Computed values

Calculations on Fe5Co2MnNi2 [P4/mmm] with DFT (PBEsol) yield a volumetric mass density of 8.641 g/cm³, a ⟨d<sub>NN</sub>⟩ of 2.416 Å, a cell length a of 2.850 Å, a lattice constant c of 13.48 Å and a ⟨d⟩ from the Mn site to its 14 NNs of 2.590 Å.